Calculated properties

kotulskite (PdTe) by LDA -> mean density of states in a window of roughly ±0.4 eV centred on EF 0.510 states/eV per atom
orthorhombic YSc2PtGa3Ge2 (space group Amm2), (010) slab, slab thickness = 11.9 Å by PBEsol -> work function 3.56 eV
orthorhombic Sr2PtZn (space group Amm2) by r2SCAN -> volume 28.6 Å³ per atom
monoclinic CdAs2 (space group P21/c) by PBEsol -> formation energy per atom -0.01 eV per atom; vs expt.: CdAs2 (I4122): formation enthalpy = -17.6 kJ/mol (298.15 K)
orthorhombic Sr2CaMoN4 (space group Pmn21), neutral Sr monovacancy (VSr), supercell of 32 atoms by r2SCAN -> average outward relaxation of the first-neighbor shell around the defect 0.102 angstrom, maximum atomic displacement in the host lattice 0.309 angstrom
tetragonal AgZn2Ga (space group P4/mmm), (110) slab, slab thickness = 9.6 Å by r2SCAN (remark: doubtful) -> mean density of states in a window of roughly ±0.2 eV centred on EF 0.204 states/eV per atom
orthorhombic SrNi2ZnF8 (space group Cmmm) by r2SCAN -> net spin moment 0.33 Bohr magnetons per atom
tetragonal ZrO2 (space group P42/nmc) by DD-r2SCANH -> calculated largest energy gap near the Fermi level 6.216 eV, calculated energy separation between the highest filled and lowest empty states 6.216 eV; vs expt.: band gap = 5.8 eV (tetragonal)